Calculated properties

Within PBEsol, a Mo substitutional on U in tetragonal USbTe (P4/nmm) (on 1 of 8 sublattice sites) is found to have a density of states within about 0.4 eV of the Fermi energy of 1.929 states/eV per atom, a spin polarization around the Fermi energy of 80.54 %, a net magnetic moment of the simulation cell (spin only) of 19.53 μB and a largest on-site spin moment of 2.347 μB. Within HSE06, a Zn substitutional on Ni (next to 4 Al and 8 Ni) in tetragonal ZrNi6Al (P4/mmm) (on 1 of 24 sublattice sites) is found to have a density of states within about 0.4 eV of the Fermi energy of 0.171 states/eV per atom. A Ga substitutional on Ta in trigonal tantalum diboride (TaB2) (P-3m1) (on 1 of 18 sublattice sites) was studied in r2SCAN+rVV10, where its density of states within about 0.4 eV of the Fermi energy equals 0.305 states/eV per atom. rhombohedral Nb3Ti5C8 (R3m) was studied in HSE12s, where its density of states within about 0.4 eV of the Fermi energy equals 0.200 states/eV per atom.